First-principles data

r2SCAN+rVV10 run on unsupported (101) thin film of polar orthorhombic HfO2 (space group Pmn21) with a thickness of 2 metal-atom layers, bare slab, face polarity assigned from the unrelaxed cut, indices in the 3.4 × 5.1 × 3.8 Å basis (remark: not checked against measurements; the film left that phase as it relaxed, and what it became depends on the search) finished: excess normal force per unit width per face along the 5.09 Å cell edge (positive in tension) = 1.06 N/m, excess stress per surface transverse to the 5.09 Å cell edge (positive values tensile) = 1.23 N/m, magnitude of the excess stress σ_xy per face (x along the 5.09 Å cell edge) = 5.13 N/m